First-principles data

| Crystal | Space group | Method | Result |
|---|---|---|---|
| Mg2S3Se2Te5Zn8 | Pm | r²SCAN | hole effective mass (harmonic mean over directions) 0.335 m₀; alloy formation enthalpy from the R3m parent compounds MgZn4SeTe4 and MgZn4SeS4 18.42 meV atom⁻¹ |
| KLi2LuSb2 | P-3m1 | r2SCAN+rVV10+SOC | hole effective mass (harmonic mean over directions) 0.180 m₀ |